DFT results

Formula & Case & Method & Remark & Saddle-point energy with respect to the gaseous reactant [eV] \\
\hline
(CH₃)₂NNH₂* → CH₃N(CH₂)NH₂* + H* on Ru(0001) precovered with 5.9 Cl/nm² & 1.02 nm² cell & r²SCAN+rVV10//rev-vdW-DF2 & the same calculation in rev-vdW-DF2 missed its lab check on clean surfaces' barriers; any barrier to entering the layer is left out & -1.17 \\